First-principles data

According to RPBE//rev-vdW-DF2, the reaction Hf(MeCp)2(NH2)* → Hf(MeCp)(NH2)* + (MeCp)* on Hf/N-terminated HfN(100) (remark: this method puts whole depositions too far uphill) has a reaction energy (each species adsorbed separately) of -0.74 eV.
According to DFT (r2SCAN), an O atom (bonded to 1 Ga and 3 Zn at 1.88 to 2.16 Å) in amorphous Ga-Zn oxide (Ga:Zn = 1:1) (defect-free, quenched sample 7) (remark: such values missed their lab check; a learned potential made the glass) has a quadrupole coupling C_Q of ¹⁷O of -1.86 MHz and a field-gradient asymmetry η of 0.70.